Computed values

With transition-state theory on optB88-vdW//r2SCAN+rVV10, we obtain for the reaction C4H12NSi* + H2O → C4H13NOSi + H* at a full inhibitor layer of bis(dimethylamino)dimethylsilane (bound by SiMe2(NMe2)2 + H* → SiC4H12N* + C2H7N; 1.8 per nm²) on a-Al2O3 (7.2 OH/nm²) (10 Pa gas pressure, 1.11 nm² cell) (remark: r2SCAN+rVV10 missed its lab check on layers' densities and losses; a higher saddle may lie on the way; one patch of a glass that a learned potential made; the slab has a lower form; with estimated vibrations) a log10 of the site-normalised net rate (s⁻¹) at 150 °C, parallel reactions not considered of -12.6, a log10 of the site-normalised net rate (s⁻¹) at 250 °C, parallel reactions not considered of -10.1, a log10 of the site-normalised net rate (s⁻¹) at 350 °C, parallel reactions not considered of -8.4 and a log10 of the site-normalised net rate (s⁻¹) at 450 °C, parallel reactions not considered of -7.1.
Calculations on a gold atom occupying an aluminum lattice site in titanium aluminum nitride (TiAlN2) (I4_1/amd, tetragonal) (alloy with an ordered atomic arrangement) with DFT-r2SCAN yield a Bader charge on Au of 0.29 e, an atomic magnetic moment of gold of 0.0 μ_B, an Ω_rel of 10.7 Å³, a minimum Au-N distance of 2.14 Å and a minimum Au-Ti distance of 2.73 Å.
With r2SCAN+rVV10, we obtain for the reaction C2H5* → H* + C2H4(g) (β-hydride elimination; the group's β H atom goes to a surface Ge atom that is two bonds from its site) at the two atoms of one dimer (Ge-C2H5 and Ge-H) on Ge monolayer on Si(001)-(2×1), bare except at the reaction site (surface supercell of 2.36 nm²) (remark: a state with two lone dangling bonds may have a lower, spin-polarized form; its electronic state is in doubt) a change in zero-point energy on reaction to the separated products of -0.18 eV.
With DFT-r2SCAN, we obtain for an O atom (bonded to 4 In; 3.37 Å from the defect) at interstitial H (charge -1; as a hydroxyl; nearest metals In at 2.5 Å, In at 2.8 Å, In at 2.8 Å, Ga at 2.8 Å and Zn at 2.9 Å) in amorphous mixed oxide of indium, gallium and zinc in the atomic proportions 10:1:1 (remark: not checked against measurements; a learned potential made the glass; it may ionize in a larger cell; metals trap two of the electrons, and in HSE06 such forms are almost never as stable as charge +1; includes a lasting rearrangement of the glass; without the cell's charged background, about 0.2 eV higher per unit of positive charge; with the core hole its sign may differ) an O 1s binding energy shift in the initial-state approximation, relative to the O mean in the pristine film of -0.60 eV and an initial-state ΔBE(O 1s) vs. the same atom without the defect of -0.20 eV.
Calculations on the reactant complex of the gas-phase oxidative addition Ru(acac)2(CO) + HCl → RuH(acac)2Cl(CO) (singlet; acac: acetylacetonate) with ωB97X-D3(BJ) yield a Cl–H separation for the bond that undergoes scission in the reaction of 1.29 Å, a Mayer bond order (MBO) of the Cl–H bond cleaved during the reaction of 0.93, a separation of the ruthenium and chlorine atoms between which the reaction forms a bond of 2.46 Å, a Ru-Cl Mayer bond order (bond formed by the reaction) of 0.46, a separation of the ruthenium and hydrogen atoms between which the reaction forms a bond of 2.77 Å and a Ru-H Mayer bond order (bond formed by the reaction) of 0.00.
Calculations on an O vacancy near the interface of SiO2 on the polar faces of 4H-SiC (2.5 Å into the amorphous SiO2 from interface 2, the C face, (000-1), of 4H-SiC against SiO2, at a site bonded to 2 Si, Fermi level at the VBM of 4H-SiC, against O2 molecules) with DFT-r2SCAN (remark: one site in one model; not checked against measurements) yield a defect formation energy in charge state +2 of 6.11 eV, a defect formation energy in charge state +1 of 6.44 eV, a defect formation energy in charge state 0 of 6.00 eV, a defect formation energy in charge state -1 of 9.20 eV and a defect formation energy in charge state -2 of 12.86 eV.
With vdW-DF2, we obtain for Hf(OtBu)4 adsorbed on Ru(0001), with a quarter layer of O in hcp hollows (2×2) (molecular adsorbate, areal density 0.57 nm⁻²) (remark: a bond of the surface opens) a d_min(Hf_ads-O_surf) of 2.18 Å.
Calculations on the gas-phase reaction MoOBr4 + NH3 → MoOBr3(NH2) + HBr with transition-state theory on CCSD(T)//ωB97M-V (remark: not checked against measurements; the barrier from the reactants' complex may be much higher) yield a log10 of the rate per molecule in s⁻¹ at a co-reactant partial pressure of 100 Pa and 200 °C of -3.2, a log10 of the rate per molecule in s⁻¹ at a co-reactant partial pressure of 100 Pa and 300 °C of -2.2 and a log10 of the rate per molecule in s⁻¹ at a co-reactant partial pressure of 100 Pa and 400 °C of -1.6.